First-principles data

alpha-alumina, aluminum-site yttrium, charge +1, spin 1/2, about C1 symmetry, nucleus: Al with 6 O at 1.84 to 1.96 Å, 1.94 Å from the atom with the most spin | hybrid DFT (HSE06) (remark: the isotropic part lacks core polarization) | principal ²⁷Al hyperfine value (smallest in size): -12.3 MHz | principal ²⁷Al hyperfine value (middle in size): -17.2 MHz | principal ²⁷Al hyperfine value (largest in size): -17.4 MHz